Simulation summary

At the rev-vdW-DF2 level, CH3CH2OH(ads) → CH3CH2O(ads) + H(ads) on Ru(0001) at a F precoverage of 11.8 nm⁻² (slab cell with a surface area of 1.02 nm²) (remark: this method missed its lab check on clean surfaces' barriers) shows an intrinsic activation energy of the surface step, from the adsorbed reactant of 2.04 eV, a reverse reaction barrier with respect to separately adsorbed products of 1.07 eV, an apparent activation energy relative to the gas-phase reactant of 0.48 eV and a coverage-induced shift of the transition-state energy from its clean-surface value, both relative to the gas phase of 0.60 eV.

According to rev-vdW-DF2, CHC(O)CO(a) → CHCO(a) + CO(a) on the iridium (100) surface (remark: this method missed its lab check) has an intrinsic activation energy of the surface step, from the adsorbed reactant of 0.07 eV.

According to RPBE//rev-vdW-DF2, the reaction Pt(MeCp)(CH3)3* → Pt(cyclo[C(CH2)CHCHCHCH])(CH3)3* + H* on Pt(111) (remark: the reactant is unbound in this method, so this means little) has an intrinsic activation energy of the surface step, from the adsorbed reactant of 0.97 eV.

According to RPBE//rev-vdW-DF2, the reaction SiICH3* → CH3* + SiI* on Si-terminated HfSi(210) (axes b < c < a) has an intrinsic activation energy of the surface step, from the adsorbed reactant of 1.63 eV.

At the r²SCAN+rVV10//rev-vdW-DF2 level, the reaction Ni(tmeda)Cl2* → Ni(tmeda)Cl* + Cl* on Ni/Si-terminated NiSi(111) precovered with 2.6 N(CH3)2 per nm² (1.54 nm² cell, tmeda: tetramethylethylenediamine) (remark: the same calculation in rev-vdW-DF2 missed its lab check on clean surfaces' barriers; an adsorbed state may be short-lived; the barrier may be too high, as the path starts above the reactants' lowest state; may be bound too weakly, as this method favours another spin) shows an intrinsic activation energy of the surface step, from the adsorbed reactant of 0.26 eV.

According to r²SCAN+rVV10//rev-vdW-DF2, the reaction CH3CH2CH2CH2* → CH3CH2CH2CH* + H* on Co/Si-terminated CoSi2(110) (remark: the same calculation in rev-vdW-DF2 missed its lab check; the barrier may be too low, as DFT didn't follow the whole path) has an intrinsic activation energy of the surface step, from the adsorbed reactant of 0.55 eV.

At the r²SCAN+rVV10//rev-vdW-DF2 level, the reaction Al(N(CH3)2)2(Cp)* → Al(N(CH3)2)(Cp)* + N(CH3)2* on Al-terminated D023-ZrAl3(110) (remark: the same calculation in rev-vdW-DF2 missed its lab check) shows an intrinsic activation energy of the surface step, from the adsorbed reactant of 0.51 eV and an apparent activation energy relative to the gas-phase reactant of -2.69 eV.

According to optB88-vdW//rev-vdW-DF2, the reaction Ni(iPr-amd)2* → Ni(iPr-amd)* + iPr-amd* on Al/Ni-terminated NiAl(110) precovered with 12.2 Al per nm² (1.64 nm² cell, iPr-amd: N,N'-diisopropylacetamidinate) (remark: the same calculation in rev-vdW-DF2 missed its lab check on clean surfaces' barriers; the surface itself rearranges; the saddle has no imaginary mode on a rigid slab) has an intrinsic activation energy of the surface step, from the adsorbed reactant of 0.21 eV.

At the rev-vdW-DF2 level, adsorbed CHCHCHC splitting into adsorbed CHCHC and CH on θ-CuAl2(101) (Al/Cu-terminated) (remark: this method missed its lab check) shows an intrinsic activation energy of the surface step, from the adsorbed reactant of 1.44 eV.

According to rev-vdW-DF2, the reaction MoO2(acac)2* → MoO2(CH3C(O)CC(CH3)O)(acac)* + H* on Mo(110) precovered with 1.7 acac per nm² (1.75 nm² cell, acac: acetylacetonate) (remark: this method missed its lab check on clean surfaces' barriers; the barrier may be too high, as the path starts above the reactants' lowest state; the layer rearranges into a higher form than its reference, and a lower one may exist; the search may have missed a lower arrangement of the layer) has an intrinsic activation energy of the surface step, from the adsorbed reactant of 0.92 eV, an apparent activation energy relative to the gas-phase reactant of -4.52 eV and a coverage-induced shift of the transition-state energy from its clean-surface value, both relative to the gas phase of 0.88 eV.

According to rev-vdW-DF2, the reaction Ni(PF3)* → Ni* + PF3* on Ni-terminated δ-Ni2Si(100) (axes b < a < c) precovered with 15.3 Si per nm² (1.05 nm² cell) (remark: this method missed its lab check on clean surfaces' barriers) has an intrinsic activation energy of the surface step, from the adsorbed reactant of 1.07 eV and a reverse reaction barrier with respect to separately adsorbed products of 0.28 eV.

According to RPBE//rev-vdW-DF2, formation of cyclo[C(CH2CH3)CH2CH2CHCH]* and H* from cyclo[C(CH2CH3)CH2CH2CH2CH]* on the RuAl(110) facet with Al/Ru termination (remark: the reactant is unbound in this method, so this means little) has an intrinsic activation energy of the surface step, from the adsorbed reactant of 0.42 eV.